Sr4Mn3O8Cl2 (I4/mmm)
functional: r2SCAN+U and HSE06
ωLO,max: 707 1/cm